crystal; space group; case; theory; remark; result
clean (110)-oriented GaAs surface; -; Co atom (bonded to 7 C, and to Ga of the surface) of intact adsorbed CoCp(CO)2, adsorbed at a surface density of 0.74 × 10¹⁴ per cm²; r²SCAN on r²SCAN+rVV10 geometries; less sure, as electrons probably drifted into a level that the hole pulls down; "Bader charge on Co in the core-hole state, including the charge of the hole 0.44 e; increase in the adsorbate's Bader electron population with the core hole (an overestimate of the charge transfer) 0.44"
α-cristobalite SiO2(101) with 4.9 single silanols per nm²; -; "C atom (in C7H9MgO3; bonded to H, 2 C and Mg) of the adsorbed product of the step O-Mg(EtCp)* + O3 → O-Mg(EtCpO3)* (earlier: Mg(EtCp)2 binds at O-H and loses EtCp as EtCpH), coverage 0.61 per nm²"; r²SCAN on r²SCAN+rVV10 geometries; the product may have lower forms; "ground-state QTAIM charge of C -0.37 e; Bader charge on C in the core-hole state, including the charge of the hole -1.24 e; increase in the adsorbate's Bader electron population with the core hole (an overestimate of the charge transfer) 0.10"
gas-phase reaction YCl₃ + HCOOH → Y(HCOO)Cl₂ + HCl; -; -; PBE0-D3(BJ)//ωB97X-D3(BJ); the same calculation in ωB97M-V missed its lab check on transition metals' reaction enthalpies; heat of reaction ΔH at 298 K -46.1 kJ/mol
Be/Hf co-substituted GaN in the layered hexagonal phase, kept flat, with cation-site fractions of 12.5% and 12.5%, respectively; -; 0 GPa, Ga₃₆Be₆Hf₆N₄₈ quasirandom supercell, single configuration; r²SCAN+rVV10; -; "average Bader charge of Ga 1.68 e; average Bader charge of Hf 2.36 e; average Bader charge of Be 1.74 e; average Bader charge of N -1.78 e"
C; Fd-3m; Ge on C's site next to N on C's site, in its lowest form at each charge; HSE06; -; "minimum principal component of the elastic dipole tensor, charge state -1, Fermi level at the valence band maximum (positive for expansion) 16.1 eV; intermediate principal value of the force dipole tensor (elastic dipole, positive for dilation of the crystal) in the -1 charge state, EF at the valence band top 31.8 eV; largest elastic dipole eigenvalue at charge -1, Fermi energy at the valence-band maximum (positive if the lattice expands) 64.6 eV"
Be-doped AlSb (F-43m, 2.7×10²⁰ cm⁻³, 1.56% of Al sites substituted); -; periodic dopant array, charge state q = 0, cell fixed to the undoped r2SCAN+rVV10 lattice, no SOC; TASK on r²SCAN geometries; not checked against measurements; "energy of the L-point electron valley measured from the conduction-band edge, without doping 0.373 eV; doping-induced shift of the L valley relative to the conduction band edge -0.007 eV; Ec(Γ) − E_CBM in the undoped host 0.956 eV; Gamma-valley energy shift with respect to the CB edge due to doping -0.009 eV"
amorphous In-Ga-Zn oxide (In:Ga:Zn = 5:1:6); -; O atom (bonded to 1 In and 2 Zn at 1.91 to 2.12 Å), defect-free, quenched sample 6; HSE06 on r²SCAN geometries; "such values missed their lab check; a learned potential made the glass"; C_Q(¹⁷O) 3.72 MHz
amorphous ternary oxide containing indium and gallium in a mole ratio of 3 to 1; -; "In atom (bonded to 5 O; 2.82 Å from the defect) at interstitial H (charge -1; as H on metal; nearest metals In at 1.8 Å, In at 2.1 Å, In at 2.3 Å, In at 2.8 Å and In at 3.5 Å)"; r2SCAN; "not checked against measurements; a learned potential made the glass; usually not the lowest form at this charge; without the cell's charged background, about 0.2 eV higher per unit of positive charge; with the core hole its sign may differ"; "In 1s binding energy shift in the initial-state approximation, relative to the In mean in the pristine film 0.23 eV; In 1s binding energy shift in the initial-state approximation, relative to the same atom without the defect -0.01 eV"
4H-SiC; P6₃mc; Sc_{Si}–Oᵢ complex, 4H polytype, charge -1, Cs symmetry, local vibrational mode: the highest of 3, an asymmetric C-O-Si stretch; r2SCAN; -; "harmonic vibrational wavenumber 1221 cm^-1; ¹⁸O-labelled mode wavenumber in the harmonic approximation (label replacing the ¹⁶O of the defect) 1182 cm^-1; harmonic wavenumber for ¹²C → ¹³C isotopic substitution at a site 1.41 Å from the O atom of the defect 1205 cm^-1"
subsurface interstitial H under the Ir(111) surface; -; 1.7 H atoms/nm², most stable site 2.15 to 4.3 Å deep; r²SCAN+rVV10 on rescaled rev-vdW-DF2 geometries; -; E_abs(H) vs. ½ H₂(g) (exothermic if < 0) 1.03 eV
N vacancy plus H close to the interface between SiO₂ and a polar face of GaN; -; 5.9 Å from the SiO₂/N-face GaN(0001̄) interface (interface 2), on the GaN side; HSE06; "one site in one model; a metastable level; the passivant doesn't stay bonded at the defect; an unsure charge correction; its depth differs with its charge; this method missed its lab check"; Et − Ev (+4/+3), GaN 0.74 eV
W_Hf defect near the amorphous HfO₂/1L WSe₂ interface; -; at a depth of 5.9 Å in amorphous HfO₂ from interface 1, 7-fold coordinated by O; HSE06+D3(BJ); "one site in one model; shallow levels aren't counted"; "most stable charge state for EF at the valence band maximum of monolayer WSe₂ 2 e; lowest-energy charge state when the Fermi level is at the conduction band edge of the WSe₂ monolayer 0.00 e"
amorphous In-Ga-Zn oxide (In:Ga:Zn = 4:1:1); -; O atom (bonded to 3 In and 1 Zn at 1.98 to 2.37 Å), defect-free, quenched sample 5; HSE06 on r²SCAN geometries; "such values missed their lab check; a learned potential made the glass"; C_Q(¹⁷O) 1.56 MHz
a single Co adatom on one layer of pseudomorphic Rh on Cu(111); -; -; transition-state theory on PBEsol; "not checked against measurements; the added element's arrangement is assumed"; "surface-diffusion hop rate per path, lowest-barrier direction, 25 °C 4.4e+09 s⁻¹; surface-diffusion hop rate per path, lowest-barrier direction, 100 °C 1.7e+10 s⁻¹; surface-diffusion hop rate per path, lowest-barrier direction, 250 °C 8e+10 s⁻¹"
cubic Sc₂O₃; Ia3̄; interstitial Al (Alᵢ) diffusion, path: the lowest for long-range travel, charge +3; PBEsol; "a rival form or path lies close; not checked against measurements"; "activation volume for migration (positive when the barrier increases with pressure) -2.1 Å3; dE_m/dε for in-plane biaxial strain, (001) plane (ε > 0 in tension, min. over orientations) -26 meV/%; maximum ∂Em/∂ε_biax over orientations, (001) plane, tensile strain positive 56 meV/%; minimum strain derivative of the migration barrier over orientations, uniaxial stress along [110] (tensile strain positive) -56 meV/%; highest change in migration barrier per unit tensile strain over all orientations, uniaxial stress along [110] 84 meV/%"
bare (100)-oriented germanium surface with asymmetric dimers in a primitive (2×2) pattern; -; "N atom (in NH2; bonded to 2 H, and to Ge of the surface) of the adsorbed product of the step NH3 → NH2* + H* (NH3 dissociates at a bond to H), adsorbed at a surface density of 0.78 × 10¹⁴ per cm²"; r²SCAN on r²SCAN+rVV10 geometries; the product may have lower forms; "ground-state QTAIM charge of N -1.30 e; Bader charge on N in the core-hole state, including the charge of the hole -1.28 e; increase in the adsorbate's Bader electron population with the core hole (an overestimate of the charge transfer) 0.39"
a-In–Ga–Zn–O with cation ratio In:Ga:Zn = 3:1:1; -; "In atom (bonded to 6 O; 3.50 Å from the defect) at an O vacancy with one H 2.2 Å away (charge -1; as H on metal; the missing O was bonded to 4 In; the metals nearest to the vacant site are In at 1.8 Å, In at 2.0 Å, In at 2.4 Å, In at 2.6 Å and In at 3.7 Å)"; HSE06 on r²SCAN geometries; "such values missed their lab check, which had only other elements; a learned potential made the glass; it may ionize in a larger cell; metals trap two of the electrons, and in HSE06 such forms are almost never as stable as charge +1"; ¹¹⁵In NQCC (C_Q) 319 MHz
amorphous ternary oxide containing gallium and zinc in a mole ratio of 5 to 1; -; "O atom (bonded to 3 Ga; 2.85 Å from the defect) at an O vacancy (charge 0; the missing O was bonded to 3 Ga; nearest metals Ga at 1.4 Å, Ga at 1.6 Å, Ga at 2.0 Å, Ga at 2.8 Å and Zn at 3.1 Å)"; r2SCAN; "such values missed their lab check; a learned potential made the glass"; "C_Q(¹⁷O) 3.78 MHz; electric-field-gradient (EFG) asymmetry η 0.46"
substitutional Cl at the Co site of the coincident-site heterointerface between Si-terminated CoSi₂(111) and a two-layer graphene stack; -; 1.10 nm² per solute atom, 3:7 coincidence of surface unit cells, 10.9° in-plane rotation, strain in graphene of 0.1% and 0.1%; r²SCAN+rVV10; "not checked against measurements; an idealized interface, with no sites tried inside the graphene"; free-surface segregation energy from a substitutional site in bulk CoSi2 (negative if bound) (solute on the graphene fracture surface) -1.07 eV
unfunctionalized GaN(101̄0); -; ordered monolayer of the carboxylic acid C8H8O2 (R-COOH → RCOO* + H*, R = benzyl, H* on a surface anion), packing density 2.43 molecules/nm², 2 per supercell; rev-vdW-DF2; "this kind of calculation missed its lab check; such tilts were far too large"; average angle between the molecular tails and the surface normal 86.5 °
SnS2; P-3m1; 1T polytype, in shear on (0001) along [1-100], other stresses relaxed; r²SCAN+rVV10; the indices depend on the axes' setting, which may be turned 180° about c from the usual one; "bond distance r_Sn–S (bond with the largest elongation, shear strain 8%) 2.579 angstrom; bond distance r_Sn–S (bond with the largest elongation, shear strain 8.6%) 2.579 angstrom; bond distance r_Sn–S (bond with the largest elongation, shear strain 9.2%) 2.578 angstrom; bond distance r_Sn–S (bond with the largest elongation, shear strain 10.5%) 2.579 angstrom; bond distance r_Sn–S (bond with the largest elongation, shear strain 14%) 2.577 angstrom"
amorphous In-Ga-Zn oxide (In:Ga:Zn = 2:1:1); -; "O atom (bonded to 2 In and 2 Zn; 3.74 Å from the defect) at an O vacancy holding one H (charge +1; as H on metal; the missing O was bonded to 3 In; nearest metals In at 1.9 Å, In at 2.1 Å, In at 2.3 Å, In at 3.1 Å and Ga at 3.3 Å)"; LAK on r²SCAN geometries; "such values missed their lab check; a learned potential made the glass"; C_Q(¹⁷O) 1.26 MHz
short-circuited Co(0001)/wurtzite ZnO(0001)/Co(0001) capacitor; -; 8 cation planes thick, hcp Co strained to fit the film, abrupt single-domain model, planes counted from the interface that the polarization points away from; r²SCAN+rVV10; "not checked against measurements; an electrode reconstructed"; "out-of-plane polar cation–anion displacement in cation layer 1 0.66 angstrom; out-of-plane polar cation–anion displacement in cation layer 2 0.65 angstrom; out-of-plane polar cation–anion displacement in cation layer 3 0.65 angstrom; out-of-plane polar cation–anion displacement in cation layer 4 0.65 angstrom; out-of-plane polar cation–anion displacement in cation layer 5 0.65 angstrom; out-of-plane polar cation–anion displacement in cation layer 6 0.64 angstrom"
amorphous ternary oxide containing indium and zinc in a mole ratio of 1 to 3; -; "Zn atom (bonded to 4 O; 3.96 Å from the defect) at an O vacancy with one H 3.4 Å away (charge -1; as H on metal; the missing O was bonded to 4 Zn; the metals nearest to the vacant site are In at 1.8 Å, Zn at 1.9 Å, Zn at 1.9 Å, Zn at 2.7 Å and Zn at 3.1 Å)"; HSE06 on r²SCAN geometries; "such values missed their lab check; a learned potential made the glass; it may ionize in a larger cell; metals trap two of the electrons, and in HSE06 such forms are almost never as stable as charge +1"; ⁶⁷Zn quadrupolar coupling constant C_Q 24.0 MHz
single interstitial Au atom in a-InGaZnO₄; -; charge +3, Fermi level at the gap centre, ⟨lowest-energy site⟩ averaged over the simulation cells; DD-PBE0 on r²SCAN geometries; "not checked against measurements; a learned potential made the glass"; insertion energy relative to an isolated Au atom -1.96 eV
rearranged form of fluorinated wurtzite ZnO(10-10), with F; -; recoil ejection of O from the surface, oxygen at a depth of 1.73 Å from the slab's highest atom, attached through 3 O–Zn bonds, recoiling perpendicularly outward, 0 K, 1.34 nm² cell; r²SCAN molecular dynamics; not checked against measurements; "recoil energy at the ejection threshold 7.09 eV; Eth(recoil)/E_removal(frozen atoms) 1.06"
γ-InSe (R3m) doped with Cl on 3.12% of the Se sites (5.3×10²⁰ cm⁻³); -; bulk layered compound, periodically repeated neutral dopant, 3-fold In-coordinated site in the top half of its layer along z, undoped r2SCAN+rVV10 lattice parameters, scalar-relativistic; TASK on r²SCAN+rVV10 geometries; not checked against measurements; "change in VBM energy due to doping, with the host atom cores as reference -0.060 eV; band-unfolding weight of the VBM state 97 %; Cl contribution to the valence band maximum 0.5 %; doping-induced conduction band edge shift (aligned at the host cores) -0.102 eV; Bloch character retained by the conduction band edge 96 %; fraction of the conduction band edge state on chlorine 1.7 %"
amorphous ternary oxide containing indium and gallium in a mole ratio of 1 to 1; -; "In atom (bonded to 6 O; 3.90 Å from the defect) at an O vacancy holding one H (charge -1; as H on metal; the missing O was bonded to 3 In and 1 Ga; nearest metals Ga at 1.7 Å, In at 2.0 Å, In at 2.4 Å, In at 2.7 Å and In at 2.9 Å)"; HSE06 on r²SCAN geometries; "such values missed their lab check, which had only other elements; a learned potential made the glass; the structure isn't a minimum in HSE06; it may ionize in a larger cell; metals trap two of the electrons, and in HSE06 such forms are almost never as stable as charge +1; the sign means little, as η is near 1"; ¹¹⁵In NQCC (C_Q) -208 MHz
Zr–O bond cleavage in Zr(OH)₃-OZr(OH)₃ (a cluster model of ZrO₂) by HF₂⁻ in aqueous solution; -; 2 added explicit waters, c(etchant) = 1 mol/L, via initial addition of the new group to the metal; ωB97M-V/SMD//B3LYP-D4; "this method missed its lab check; the metal has fewer neighbors than in many solids, so may react far more easily than its film; the metal may hold too few waters; ωB97M-V's barriers on metals are below measured ones; forms with a further bridge, which can be much lower, were left out"; "activation free energy at 25 °C (largest rise from the reactants or any earlier minimum) 61.2 kJ/mol; log10 of the pseudo-first-order Eyring rate constant per bond in s⁻¹ at 25 °C and 1 mol/L etchant 2.1"
gas-phase reaction MoHCl₄ + H₂ → MoH₂Cl₃ + HCl; -; -; PBE0-D3(BJ)//ωB97X-D3(BJ); the same calculation in ωB97M-V missed its lab check on transition metals' reaction enthalpies; heat of reaction ΔH at 298 K 37.8 kJ/mol
NiSi; Pnma; interstitial B (Bᵢ) diffusion, along [001], the slowest diffusion direction; RPBE + harmonic transition-state theory on rescaled r²SCAN geometries and vibrations; "not checked against measurements; the barrier for three-dimensional diffusion is at rougher settings; one hop wasn't confirmed by a DFT saddle, so a barrier may be higher; most of the impurity would be trapped at vacancies, so a measured diffusivity would be lower"; "log₁₀[D(100 °C)/(m² s⁻¹)] -19.3; log₁₀[D(400 °C)/(m² s⁻¹)] -13.5; log₁₀[D(800 °C)/(m² s⁻¹)] -10.8; apparent activation energy of the diffusion coefficient at 400 °C 0.97 eV; base-10 logarithm of the Arrhenius prefactor for diffusion in m²/s at 400 °C -6.2"
a-In–Ga–Zn–O with cation ratio In:Ga:Zn = 1:4:1; -; "Ga atom (bonded to 4 O; 3.21 Å from the defect) at an O vacancy (charge +2; the missing O was bonded to 1 Ga and 2 Zn; nearest metals Ga at 2.2 Å, Zn at 2.4 Å, Zn at 2.6 Å, Ga at 3.2 Å and Ga at 3.5 Å)"; r2SCAN; "not checked against measurements; a learned potential made the glass; includes a lasting rearrangement of the glass; without the cell's charged background, about 0.2 eV higher per unit of positive charge; with the core hole its sign may differ"; "Ga 1s binding energy shift in the initial-state approximation, relative to the Ga mean in the pristine film 0.14 eV; Ga 1s binding energy shift in the initial-state approximation, relative to the same atom without the defect 0.13 eV"